Calculated properties

Compound & Space group & System & Functional & Remark & Minimum interatomic distance r$_{min}$ for Co-Co pairs [angstrom] & Shortest Co–Si distance [angstrom] & Minimum interatomic distance r$_{min}$ for Si-Si pairs [angstrom] \\
\hline
CoSi2 & Fm-3m & randomly placed Si atoms on Co sites, 12.1 per 100 lattice sites, or 36% of the Co sites & GGA-PBEsol & a cell changed shape, which a film might not allow & 3.70 & 2.23 & 2.33 \\